* Pm-3n V3Ge(110) on C2/m Ni3Sn4(100): r2SCAN+rVV10 interface separation energy 4.15 J/m2, d_min (film–substrate) 2.47 angstrom, contact potential across the interface -0.527 eV